First-principles data

When Mg3HgS8 (R-3) is calculated with r2SCAN+rVV10, the density is 3.77 g/cm³, the energy above competing phases is 31 meV/atom and the cohesive energy is 3.43 eV/atom.

We ran vdW-DF3-opt2 on trigonal ordered Ga2SiAsTe0.5Se1.5 (P3m1) and found that its formation energy is -0.32 eV per atom.

When Cu3HfO4 (C2/m) is calculated with r2SCAN+U, the formation energy is -1.80 eV per atom.

When TiNb2C3 (P-3m1) (spin-orbit: if heavy) is calculated with anisotropic Eliashberg theory in r2SCAN, the superconducting temperature by anisotropic Eliashberg theory in r2SCAN, with any correction for spin-orbit coupling is 9.5 K.

When hexagonal CaBeSi (P63/mmc) is calculated with r²SCAN, the least Grüneisen parameter of a zone-centre line above 50 cm⁻¹ is 0.13, the highest zone-centre line's Grüneisen parameter is 1.40, the highest zone-centre line's slope with pressure is 10.80 cm⁻¹ per GPa, the highest vibration at Γ, without the longitudinal shift is 499 cm⁻¹, the highest Raman-active line's slope with pressure is 10.10 cm⁻¹ per GPa and the bulk modulus under hydrostatic pressure is 65 GPa.

We ran HSE on tetragonal ordered InAs0.2P0.8 (I-4) and found that its computed band gap is 1.21 eV.

We ran r²SCAN on tetragonal AgAlGe2As4 (I-4) and found that its density is 5.12 g/cm³, its energy above competing phases is 62 meV/atom and its cohesive energy is 3.34 eV/atom.

When monoclinic Mg2Pt3O8 (C2/m) is calculated with DD-r2SCANH with spin-orbit coupling, the excess of the least direct gap over the band gap by DD-r2SCANH is 0.11 eV.

We ran strained cells' levels (r2SCAN, without spin-orbit coupling) on CuAsTeSe (P21/c) (temperature: 600, bands: hse06, carriers: holes, doping: 19) and found that its holes' deformation potential is 3.6 eV.

We ran r²SCAN on tetragonal Li3MgNiO2F3 (P4/nmm) and found that its formation energy is -2.72 eV per atom.

We ran HSE on orthorhombic MgTa2S4 (Pnnm) and found that its magnetic moment is 0.00 μB per atom.

We ran r²SCAN on Cu2AuVSe4 (P-42m) (temperature: 300) and found that its lattice thermal conductivity in its best direction at 300 K by the Boltzmann equation in r2SCAN is 2.46 W/(m K), its mean lattice thermal conductivity with one isotope of each element at 300 K by the Boltzmann equation in r2SCAN is 2.38 W/(m K), its share of the heat-carrying phonons' scattering that is by four-phonon collisions at 300 K by the Boltzmann equation in r2SCAN is 19.4 %, its free path beyond which half of the heat is carried at 300 K by the Boltzmann equation in r2SCAN is 123.1 nm, its lattice thermal conductivity along a at 300 K by the Boltzmann equation in r2SCAN is 2.46 W/(m K) and its lattice thermal conductivity along b at 300 K by the Boltzmann equation in r2SCAN is 2.46 W/(m K).